NiAl (nickel monoaluminide) (Pm-3m, #221), solute In atoms, chemical potentials bounded by the elemental phases or spontaneous vacancy formation, competing compounds not considered by PBEsol on r2SCAN geometries (remark: the same calculation in r2SCAN missed its lab check; this route is in doubt) => Q (V_Ni mechanism, equilibrium, Ni-rich, from the most stable site) 6.37 eV, activation energy for Al-vacancy-mediated diffusion at equilibrium under Ni-rich conditions, referenced to the most stable site 2.68 eV, activation energy for Ni-vacancy-mediated diffusion at equilibrium under Al-rich conditions, referenced to the most stable site 3.01 eV, Q (V_Al mechanism, equilibrium, Al-rich, from the most stable site) 3.80 eV
NiSi (nickel monosilicide) (Pnma, #62), solute Ag atoms, chemical potentials bounded by the elemental phases or spontaneous vacancy formation, competing compounds not considered by optB86b-vdW on r2SCAN geometries (remark: the same calculation in r2SCAN missed its lab check; this route is in doubt) => Q (V_Ni mechanism, equilibrium, Ni-rich, from the most stable site) 5.99 eV, activation energy for Si-vacancy-mediated diffusion at equilibrium under Ni-rich conditions, referenced to the most stable site 2.17 eV, activation energy for Ni-vacancy-mediated diffusion at equilibrium under Si-rich conditions, referenced to the most stable site 3.29 eV, Q (V_Si mechanism, equilibrium, Si-rich, from the most stable site) 3.40 eV